Task: estimate the DFT-PBEsol result for tetragonal WPt₈(0 0 1) (I4/mmm) (5.8 Å thick layer).
Answer: density of electronic states g(E) within roughly 0.2 eV on either side of the Fermi level 1.092 states/eV per atom

Q: What does SevenNet-l3i5 (machine-learned potential) give for rhombohedral CsClF₆(112̄0) (R3̄) (7.9 Å thick layer)?
A: The E_surf is 0.00 J m⁻².

Q: What does DFT-r2SCAN give for monoclinic Bi₃TeSe₃(0 1 0) (P2₁/m) (4.0 Å thick layer)?
A: The density of electronic states g(E) within roughly 0.2 eV on either side of the Fermi level is 0.192 states/eV per atom.

Task: estimate the DFT-PBEsol result for hexagonal Ru₃Ni(112̄0) (P6̄m2) (4.0 Å thick layer).
Answer: density of electronic states g(E) within roughly 0.2 eV on either side of the Fermi level 1.590 states/eV per atom

Q: What does DFT-PBEsol give for wolframite-type magnesium tungsten oxide(0 0 1) (P2/c) (4.9 Å thick layer)?
A: The nearest-neighbor distance averaged over all atoms is 1.811 Å, the extent of the slab's atomic coordinates along the surface normal is 4.197 Å and the separation of the closest pair of atoms is 1.777 Å.

Task: estimate the RS-DDH result for chalcopyrite copper gallium disulfide.
Answer: calculated largest E_g near the Fermi energy 2.059 eV and calculated electronic gap between occupied and empty levels 2.059 eV
When CuGaS2 (I-42d) is measured, the band gap is 2.33 eV.

Task: estimate the DFT-PBEsol result for orthorhombic CaLaNiCu (Amm2).
Answer: transverse acoustic velocity v_T in polycrystalline form 1.884 km/s and Debye temperature from elastic wave velocities 223.5 K

Task: estimate the HISS result for orthorhombic LaTi₇Ni₄ (Imm2) (far configuration) (remark: doubtful: it includes the strain energy of another functional's geometry).
Answer: defect–defect interaction energy (negative if attractive) -1.359 eV

Task: estimate the PET-OMAD-S (machine-learned potential) result for triclinic NaBH₃(1 1 0) (P1̄) (11.2 Å thick layer).
Answer: E_surf 0.18 J m⁻²

Task: estimate the PET-MAD-S 1.6 (machine-learned potential) result for tetragonal Sc₄Ru₈Ga₂AlIn (I4/mmm).
Answer: enthalpy of formation -0.50 eV per atom

Task: estimate the mTASK result for a neutral vanadium-site vacancy (v_V) in rhombohedral Sc₂TiVO₆ (R3) (cell size N_atoms = 40) (remark: not the ground state).
Answer: total magnetization of the cell 7 Bohr magnetons and maximum site-projected spin moment 2.212 Bohr magnetons

Q: What does DFT-r2SCAN give for an Au substitutional on Rh (Au_Rh) in cubic ZrRh₃B (Pm3̄m) (sublattice concentration 1/24)?
A: The lattice parameter a is 4.123 Å, the ⟨d_NN⟩ (dopant site, 2-fold coordination) is 2.109 Å and the change in cell volume per atom is 0.946 %.

Task: estimate the DFT-r2SCAN result for tetragonal MnPd₂Ga(1 0 0) (I4/mmm) (4.0 Å thick layer).
Answer: calculated band-gap energy 0.00 eV

Q: What does SG4 give for Pd3Pt3Ge8 (P2/m)?
A: The calculated band-gap energy is 0.00 eV.

Q: What does DFT-r2SCAN give for a neutral Mo vacancy (site 3 of 4) in TiMo7 (P4/mmm) (32-atom cell)?
A: The mean radial shift ⟨Δr⟩ of the defect's first neighbours (negative if inward) is -0.033 Å and the greatest distance moved by any host atom is 0.033 Å.

Q: What does DFT-r2SCAN give for the (11-20) surface of HgZn4Te5 (R3m) (4.4 Å film)?
A: The nearest-neighbor distance averaged over all atoms is 2.591 Å, the extent of the slab's atomic coordinates along the surface normal is 3.057 Å and the separation of the closest pair of atoms is 2.566 Å.